Within r2SCAN meta-GGA, vacancy-mediated migration of rhenium in Hf (P6_3/mmc, No. 194) (substituting for Hf, as a complex with a vacant Hf site) (remark: not checked against measurements) is found to have an in-plane migration barrier, (001) plane of 1.03 eV, an upper bound on the 3D migration barrier of 1.19 eV, an E_saddle,max (solute hops) − E_min (solute–vacancy pair) of 1.03 eV and a binding energy of the solute–vacancy pair (positive values mean binding) of 0.22 eV.

the reaction Co(acac)3* → Co(CH3C(O)CHC(CH2)O)(acac)2* + H* on Co/Si-terminated CoSi(100) precovered with 2.6 CH3 per nm² (1.56 nm² cell, acac: acetylacetonate) was studied in harmonic transition-state theory on r2SCAN+rVV10//rev-vdW-DF2 (remark: the same calculation in rev-vdW-DF2 missed its lab check on clean surfaces' barriers; any barrier to entering the layer is left out; the slab's lower magnetic state isn't used; may be too fast, as any rise to the separated fragments isn't counted), where its log10 of the reactive sticking probability at 300 °C, assuming no blocking by the layer equals 0.0.

Within r2SCAN ΔSCF, an In atom (with a share of the trapped electrons; neighbours O at 2.06, 2.14 and 2.16 Å; nearest metal Zn at 2.99 Å; 1.23 Å from the defect) at an O vacancy (charge 0; the missing O was bonded to 3 In and 1 Zn; nearest metals In at 1.2 Å, In at 2.2 Å, In at 2.4 Å, Zn at 2.6 Å and In at 3.6 Å) in amorphous In-Zn oxide (In:Zn = 2:1) (remark: not checked against measurements; a learned potential made the glass; it may ionize in a larger cell) is found to have an In 3d XPS binding energy shift vs. the mean over In atoms in the defect-free film of -0.53 eV.

Within ωB97M-V/SMD//B3LYP-D4, F⁻ attack on an Al(NH2)2(NH3)-NHAl(NH2)2(NH3) cluster representing AlN with Al–N bond rupture in aqueous medium (pathway with the entering group first bound to the metal, at 1 M etchant with 3 more explicit waters) (remark: this method missed its lab check; includes the metal's uptake of water; the metal may hold too few waters; forms with a further bridge, which can be much lower, were left out) is found to have a product-complex free energy at 25 °C, referenced to the free reactants of -134.4 kJ/mol.

MgZnO2 (Pmc2₁) containing 6.6×10²⁰ cm⁻³ Al dopants on Mg sites (Al occupancy of 3.12% of the Mg sites) (long-range-ordered alloy, regularly spaced neutral dopants, constrained to the pristine r2SCAN cell) was studied in r2SCAN meta-GGA (remark: not checked against measurements), where its shift of the Fermi level relative to the conduction band edge due to spin-orbit coupling (rigid-band undoped host, same electron count) equals 0.000 eV.

gas-phase dissociative attachment (e + Fe(C4H6)(CO) → CO + Fe(C4H6)⁻) (ligand: butadiene) was studied in CCSD(T)//ωB97X-D3(BJ) (remark: not checked against measurements; some of this molecule's thresholds have a large triples correction; a ground state's spin is unsure), where its thermochemical threshold at 0 K equals 1.27 eV.

Within HSE06 hybrid DFT, a substitutional manganese impurity at the gallium site complexed with a substitutional tin impurity at the gallium site (MnGa–SnGa) in GaN (charge 0, spin 5/2, about C1 symmetry, nucleus: Ga with 4 N at 1.90 to 1.96 Å, 3.17 Å from the atom with the most spin, mean of 2 alike) is found to have a ⁶⁹Ga quadrupole coupling constant of -11.2 MHz, an electric field gradient asymmetry parameter of 0.30, a Voronoi spin population of the atom of 0.009 electrons, a s-projected spin magnetization within the atom's PAW sphere of 0.002 electrons, an atomic p spin population ρp (PAW sphere) of 0.003 electrons and a d-orbital spin population in the atom's PAW sphere of 0.003 electrons.

Within HSE06 hybrid DFT, Mg on Al's site next to Y on Al's site in wurtzite AlN (P63mc) (charge 0, spin 1/2, about Cs symmetry) is found to have a total spin population on the Al atoms of 0.00 electrons, a total spin population on the Mg atoms of 0.00 electrons, a total spin population on the N atoms of 0.95 electrons and a total spin population on the Y atoms of 0.05 electrons.

Ir on Zn's site in wurtzite ZnO (P63mc) (charge +2, spin 1/2, about Cs symmetry, nucleus: O with 1 Ir at 1.94 Å and 3 Zn at 2.01 to 2.10 Å, 1.94 Å from the atom with the most spin, mean of 2 alike) was studied in r2SCAN on HSE06 geometries (remark: sensitive to the k-mesh), where its quadrupolar coupling constant χ of oxygen-17 equals -6.25 MHz and its Voronoi spin population of the atom equals 0.114 electrons.

A substitutional scandium impurity at the zirconium site complexed with a substitutional titanium impurity at the zirconium site (ScZr–TiZr) in monoclinic ZrO2 (P2_1/c, No. 14) (in the q = -1 charge state) was studied in r2SCAN meta-GGA, where its net Bader charge of one oxygen atom located 3.1 Å from the centre of the defect equals -1.33 e, its net Bader charge of one zirconium atom located 3.1 Å from the centre of the defect equals 2.66 e, its net Bader charge of one oxygen atom located 3.2 Å from the centre of the defect equals -1.33 e, its net Bader charge of one oxygen atom located 3.6 Å from the centre of the defect equals -1.33 e, its net Bader charge of one oxygen atom located 3.8 Å from the centre of the defect equals -1.35 e and its net Bader charge of one oxygen atom located 4.0 Å from the centre of the defect equals -1.36 e.

An O atom (bonded to 4 In; 2.55 Å from the defect) at an O vacancy (charge +2; the missing O was bonded to 2 In, 1 Ga and 1 Zn; nearest metals In at 1.9 Å, Ga at 2.0 Å, In at 2.6 Å, In at 2.9 Å and Zn at 3.2 Å) in amorphous multicomponent oxide with In, Ga and Zn cations in a mole ratio of 3:1:2 was studied in HSE06 on r2SCAN geometries (remark: such values missed their lab check; a learned potential made the glass; includes a lasting rearrangement of the glass; the sign means little, as η is near 1), where its ¹⁷O QCC (C_Q) equals -2.78 MHz.

Within PBE0-D3(BJ)/SMD//B3LYP-D4 with no outer waters, the aqueous conversion of [Zr(HPO4)2(OH)(H2O)2]⁻ (pentagonal bipyramidal, singlet, ligand bound by 4 phosphoryl O, protonated at phosphoryl O ×2) to [Zr(HPO4)(H2PO4)(OH)2(H2O)]⁻ (octahedral, singlet, ligand bound by 3 phosphoryl O, protonated at phosphoryl O ×3) (balanced by liquid water; ligand, in any protonation state: phosphate) (remark: not checked against measurements) is found to have a standard Gibbs energy change at 25 °C of -2.7 kJ/mol.

Within RPBE on r2SCAN geometries, vacancy-mediated migration of calcium in Ta (Im-3m, No. 229) (substituting for Ta, as a complex with a vacant Ta site) (remark: the same calculation in r2SCAN missed its lab check on differences between solutes; may not be converged with the cell's size) is found to have an activation energy of diffusion with equilibrium vacancies of 2.87 eV and an activation energy of diffusion at a fixed vacancy concentration of -0.08 eV.

Within LAK on r2SCAN geometries, an O atom (bonded to 1 Ga and 3 Zn at 1.84 to 2.09 Å) (the higher in coupling of 2 such) in a-Ga-Zn-O (cation ratio Ga:Zn = 1:2) (defect-free, melt-quenched sample 5) (remark: such values missed their lab check; a learned potential made the glass) is found to have a ¹⁷O QCC (C_Q) of -2.58 MHz.

the reaction Al(CH3)2Cl* → Al(CH3)Cl* + CH3* on Al-terminated Al3Ta(110) precovered with 17.9 Ta per nm² (1.4 nm² cell) was studied in r2SCAN+rVV10//rev-vdW-DF2 (remark: the same calculation in rev-vdW-DF2 missed its lab check on clean surfaces' barriers; no saddle, as the path falls straight to the products; further bonds break past the saddle), where its highest energy on the proposed pathway, relative to the vapor-phase reactant equals -4.16 eV.

gaseous AsI (name: arsenic monoiodide) was studied in binary-encounter-Bethe (BEB) theory on G0W0 levels//ωB97X-D3(BJ) (remark: not checked against measurements), where its rate coefficient for ionization by electron impact (Maxwell–Boltzmann distribution, k_BT_e = 2 eV) equals 6.9e-16 m³/s, its rate coefficient for ionization by electron impact (Maxwell–Boltzmann distribution, k_BT_e = 3 eV) equals 4.5e-15 m³/s, its rate coefficient for ionization by electron impact (Maxwell–Boltzmann distribution, k_BT_e = 5 eV) equals 2.3e-14 m³/s and its rate coefficient for ionization by electron impact (Maxwell–Boltzmann distribution, k_BT_e = 10 eV) equals 9.6e-14 m³/s.